Simulation summary

Compound  Symmetry  System  Functional  Remark  Result
hafnium zirconium nitride (Hf2Zr2N3)  P-1  N-site S (S_N) (next to 2 Hf and 4 Zr), 1 of 12 replaced  DFT (r2SCAN)  -  unit-cell parameter a 3.278 Å; unit-cell parameter b 5.583 Å; c-axis lattice parameter 5.698 Å; mean dopant–neighbour distance over the 6 closest atoms 2.445 Å; atomic volume change ΔΩ/Ω_0 3.293 %
Mg6ZnGa  C2/m  neutral Mg-on-Zn antisite, 32-atom cell  DFT-PBEsol  -  average DOS within approximately ±0.4 eV of the Fermi level 0.394 states/eV per atom
HNiOCl  R3m  (010) surface, 9.7 Å film  DFT (r2SCAN)  -  IP 6.78 eV
Cr4AgZnSe8  F-43m  -  DFT (r2SCAN)  -  density ρ 5.634 g/cm³; mean nearest-neighbour (NN) spacing 2.498 Å; unit-cell parameter a 10.61 Å; mean bond length at the Se site for 4-fold coordination 2.530 Å
SrCa3Mg  Pm-3m  In substituting for Mg, 1 in 6  vdW-DF-cx  -  average DOS within approximately ±0.4 eV of the Fermi level 1.073 states/eV per atom
Hf2ZrIn3 intermetallic  Cmmm  (010) face, thickness t = 19.7 Å  WC  -  computed bandgap energy 0.00 eV
palladium diselenide (PdSe2)  Pa-3  Pd-site Pb (Pb_Pd), 1 of 8 replaced  vdW-DF  doubtful: it includes the strain energy of another functional's geometry  ΔE_sub 0.02 eV
ZrCu2Sn intermetallic  P6_3/mmc  -  MACE-MPA-0 (machine-learned potential)  -  bulk modulus 128 GPa
mercury tin sulfide (HgSnS)  P2_1/m  (010) face, thickness t = 9.9 Å  HSEsol  -  computed bandgap energy 0.33 eV
K2RuO2F4  C2/m  neutral missing K atom (v_K), calculated in a cell of 36 atoms  DFT (r2SCAN)  -  average outward movement of the atoms coordinating the defect site 0.045 Å; greatest distance moved by any host atom 0.290 Å
Mg2Cd4S3Se3  P2/m  neutral Cd vacancy (site 2 of 3), 24-atom cell  DFT (r2SCAN)  -  average outward movement of the atoms coordinating the defect site 0.052 Å; greatest distance moved by any host atom 0.112 Å
lanthanum yttrium sulfide (LaYS2)  R-3m  (11-20) face, thickness t = 7.9 Å  hybrid DFT (HSE06)  -  workfunction 2.33 eV